First-principles data

L12 ScGa3 (space group Pm-3m) by DFT (r2SCAN) → average energy of a set of vacancies 0.40 eV
PuOsSi (space group #62) by DFT (r2SCAN) → average energy of a set of vacancies 1.97 eV